Simulation summary

We ran TPSS on Hf2O3S5Sn2 in Cm, No. 8 (remark: doubtful: it includes the strain energy of another functional's geometry) and found that its alloy formation enthalpy from the P-421m parent compounds HfSnO4 and HfSnS4 is 92.17 meV/atom.